First-principles data

With r2SCAN+rVV10, we obtain for a slab model of the monoclinic Hf0.5Zr0.5O2 (011) surface (P21/c, free-standing, 8 cation layers) (alternating Hf/Zr layers, coverage of 1 HF per 38 Å² surface cell on each side) (remark: not checked against measurements; sensitive to the arrangement of H) a mean cation–anion bond length in cation layer 7 (numbered from the higher-vacuum-level side) of 2.132 Å and a mean cation–anion bond length in cation layer 8 (numbered from the higher-vacuum-level side) of 2.085 Å.